interstitial O near the interface of amorphous HfO2 on monolayer MoS2, 0.2 Å into the monolayer MoS2 from interface 2, bonded to 1 Hf + 1 S at charge 0, bonded to 1 H + 2 Hf at charge -2
functional: TASK
remark: one site in one model; one charge is only metastable; the defect moves or rebonds away from this site; its depth differs with its charge; the same calculation in HSE06 missed its lab check
transition level above valence band of monolayer MoS2 (0/-2): 1.96 eV
transition level above valence band of monolayer MoS2 (-1/-2): 1.81 eV